First-principles data

r2SCAN+rVV10 gives Rb6PdGe4Cl24 (C2/m) a net magnetic moment μ of 0.00 μ_B/atom.
r2SCAN gives Y2AlTe2Cl5 (C2/m) a net magnetic moment μ of 0.00 μ_B/atom.